Calculated properties

SnGe3O8 (space group Immm) / Boltzmann equation in r²SCAN / relative coherence contribution to the lattice thermal conductivity at 300 K (r2SCAN) 2.00 % / κL anisotropy (max/min) at 300 K from the r²SCAN phonon BTE 1.88 / lattice contribution to the thermal conductivity along the least conducting axis at 300 K, calculated by solving the BTE with the r²SCAN functional 15.65 W/(m·K) / r2SCAN average phonon linewidth-to-frequency ratio at 300 K 1.1 % / r2SCAN BTE lattice thermal conductivity at 300 K, averaged over x, y and z 22.66 W/(m·K)
orthorhombic MgGeN2 (space group Pna21) / Boltzmann equation in r²SCAN / relative coherence contribution to the lattice thermal conductivity at 300 K (r2SCAN) 0.00 % / κL anisotropy (max/min) at 300 K from the r²SCAN phonon BTE 1.08 / lattice contribution to the thermal conductivity along the least conducting axis at 300 K, calculated by solving the BTE with the r²SCAN functional 62.50 W/(m·K) / r2SCAN average phonon linewidth-to-frequency ratio at 300 K 0.4 % / r2SCAN BTE lattice thermal conductivity at 300 K, averaged over x, y and z 65.40 W/(m·K)
ZrBiSrCs3Te3 (space group P2_1, no. 4) / Boltzmann equation in r²SCAN / relative coherence contribution to the lattice thermal conductivity at 300 K (r2SCAN) 36 % / κL anisotropy (max/min) at 300 K from the r²SCAN phonon BTE 1.05 / lattice contribution to the thermal conductivity along the least conducting axis at 300 K, calculated by solving the BTE with the r²SCAN functional 0.27 W/(m·K) / r2SCAN average phonon linewidth-to-frequency ratio at 300 K 5.5 % / r2SCAN BTE lattice thermal conductivity at 300 K, averaged over x, y and z 0.28 W/(m·K)
Al4CON2 (space group I-42m, no. 121) / Boltzmann equation in r²SCAN / relative coherence contribution to the lattice thermal conductivity at 300 K (r2SCAN) 0.00 % / κL anisotropy (max/min) at 300 K from the r²SCAN phonon BTE 1.01 / lattice contribution to the thermal conductivity along the least conducting axis at 300 K, calculated by solving the BTE with the r²SCAN functional 88.34 W/(m·K) / r2SCAN average phonon linewidth-to-frequency ratio at 300 K 0.3 % / r2SCAN BTE lattice thermal conductivity at 300 K, averaged over x, y and z 88.55 W/(m·K)